Computed values

r2SCAN predicts that an O atom (bonded to 3 In; 3.18 Å from the defect) at interstitial H (charge -1; as a hydroxyl; nearest metals Zn at 2.5 Å, In at 2.7 Å, In at 2.7 Å, Zn at 3.1 Å and In at 3.3 Å) in reduced-density amorphous InGaZnO$_{4}$ (ρ = 5.24 g cm⁻³) (remark: such values missed their lab check; a learned potential made the glass; it may ionize in a larger cell; metals trap two of the electrons, and in HSE06 such forms are almost never as stable as charge +1; includes a lasting rearrangement of the glass) has a quadrupole coupling C_Q of ¹⁷O of 5.28 MHz and a field-gradient asymmetry η of 0.82.